Crystal	Symmetry	Method	Result
CsRbSe5	Cm	r²SCAN+rVV10	hydrostatic pressure coefficient of the energy gap -28.9 meV/GPa; computed hydrostatic deformation potential of the gap (dE_g/dlnV) 0.55 eV; computed hydrostatic deformation potential of the lowest direct gap (dE/d ln V) -0.46 eV; bulk modulus (K) 18.9 GPa
K2Na2ZnAs2	R-3m	r²SCAN+rVV10	electron effective mass 0.25 m_0